{"compound": "orthorhombic CdMnO₃", "space_group": "Pnma, no. 62", "method": "PBE", "magnetic moment [Bohr magnetons per atom]": 0.00}